cubic NiCd3 (space group #221) by DFT (LDA) → elastic modulus C44 50.90 GPa, Poisson's ratio νH in the Hill approximation 0.364, longitudinal wave velocity of the polycrystalline aggregate 4.004 km s⁻¹, S-wave velocity of the polycrystalline material 1.851 km s⁻¹, Debye temperature ΘD from the average sound velocity 244.9 K
C2H8FN4O4P (space group Cc), at 4.5 GPa by DSH → calculated electronic band gap 8.85 eV
Ga7NAs6 (space group R3m), on the lattice of In7NAs6 by DFT (PBEsol) → calculated electronic band gap 0.00 eV
tetragonal YHg2Al2 (space group #139) by PET-MAD-S 1.6 (machine-learned potential) (remark: without LO-TO splitting) → top zone-centre optical mode 273 cm^-1